Simulation summary

At the PBE level, BaZrO2 (R3m) shows a ΔE_f of -2.28 eV atom⁻¹.
At the r²SCAN+D3(BJ) level, CdZn3Te4 (cadmium zinc telluride) (#156) (remark: doubtful: it includes the strain energy of another functional's geometry) shows a ΔE_f of -0.50 eV atom⁻¹.
According to AM05, Ta2Ga intermetallic (#194) (remark: doubtful: it includes the strain energy of another functional's geometry) has a ΔE_f of -0.14 eV atom⁻¹.
According to BLYP, CaZrSb2 (calcium zirconium antimonide) (#166) has a ΔE_f of -0.87 eV atom⁻¹.
According to r2SCAN, HfSnO4 (hafnium tin oxide) (#115) (remark: doubtful: it includes the strain energy of another functional's geometry) has a ΔE_f of -2.79 eV atom⁻¹.
At the SevenNet-0 (machine-learned potential) level, InBN2 (#59) (remark: doubtful: it includes the strain energy of another functional's geometry) shows a ΔE_f of -0.06 eV atom⁻¹.
At the PBEsol level, stannite Cu2ZnGeS4 (I-42m) shows a ΔE_f of -0.49 eV atom⁻¹.
According to vdW-DF-cx, Mo2SeTe3 (P21/m) (remark: doubtful: it includes the strain energy of another functional's geometry) has a ΔE_f of -0.30 eV atom⁻¹.
According to PBE, an atomically thin sheet of MoReS4 (molybdenum rhenium sulfide) has a ΔE_f of -0.58 eV atom⁻¹.
At the PBEsol level, Li2AgHF2 (P-3m1) shows a ΔE_f of -1.42 eV atom⁻¹.
At the r2SCAN level, HfTaNb2Si8 (Imm2) (remark: doubtful: it includes the strain energy of another functional's geometry) shows a ΔE_f of -0.39 eV atom⁻¹.
According to PBEsol+D3(BJ), PbSiAs2 (#160) (remark: doubtful: it includes the strain energy of another functional's geometry) has a ΔE_f of 0.32 eV atom⁻¹.
According to PET-OMat-S (machine-learned potential), MnNi2Si (manganese nickel silicide) (#131) (remark: not the ground state) has a ΔE_f of -0.29 eV atom⁻¹.
At the PBE level, ZrTiS4 (zirconium titanium sulfide) (#166) (remark: doubtful: it includes the strain energy of another functional's geometry) shows a ΔE_f of -1.16 eV atom⁻¹.
According to r2SCAN, Ga3P2As (#156) has a ΔE_f of -0.50 eV atom⁻¹.
At the PBE level, an atomically thin sheet of cadmium bromide (CdBr2) shows a ΔE_f of -0.97 eV atom⁻¹.
At the MACE-MPA-0+D3(BJ) (machine-learned potential) level, BeHgZnTe3 (beryllium mercury zinc telluride) (#8) shows a ΔE_f of -0.23 eV atom⁻¹.
At the PET-OMat-S (machine-learned potential) level, NbRu (Cmmm) shows a ΔE_f of -0.05 eV atom⁻¹.
According to r2SCAN, TaNiGe2Si2 (#22) (remark: doubtful: it includes the strain energy of another functional's geometry) has a ΔE_f of 0.12 eV atom⁻¹.
According to SevenNet-l3i5+D3(BJ) (machine-learned potential), indium oxide (In2O3) (#62) has a ΔE_f of -1.46 eV atom⁻¹. In the lab, In2O3 (Ia-3) shows a formation enthalpy of -221.3 kcal/mol (298 K).
According to MACE-MPA-0 (machine-learned potential), SrBaHf2O6 (strontium barium hafnium oxide) (#123) has a ΔE_f of -3.53 eV atom⁻¹.
At the PBE level, Fe2AsO5 (#74) (remark: doubtful: it includes the strain energy of another functional's geometry) shows a ΔE_f of -1.13 eV atom⁻¹.
At the PBE level, PZT 50/50 (Pb2ZrTiO6) (#123) (remark: doubtful: it includes the strain energy of another functional's geometry) shows a ΔE_f of -2.35 eV atom⁻¹.
At the PBE level, NbSiC2 (#160) shows a ΔE_f of 0.10 eV atom⁻¹.
According to PET-OMat-S (machine-learned potential), Co2CuAl2 intermetallic (#160) has a ΔE_f of 0.01 eV atom⁻¹.
At the SevenNet-0 (machine-learned potential) level, Al6P4AsSb (Cm) shows a ΔE_f of -0.52 eV atom⁻¹.
According to TPSS, Sn3S2Se (#139) has a ΔE_f of -0.47 eV atom⁻¹.
According to PBE, Mg3S2Se (P3m1) has a ΔE_f of -1.37 eV atom⁻¹.
At the PBE level, CoCd5O6 (cobalt cadmium oxide) (#156) shows a ΔE_f of -0.94 eV atom⁻¹.
According to PW91, TeMoO6 (P4mm) has a ΔE_f of -1.35 eV atom⁻¹.
According to PBEsol, NbTaW2Mo4 (R-3m) has a ΔE_f of -0.12 eV atom⁻¹.
According to PBE+D3, bismuth oxysulfide (Bi2O2S) (#166) has a ΔE_f of -0.79 eV atom⁻¹.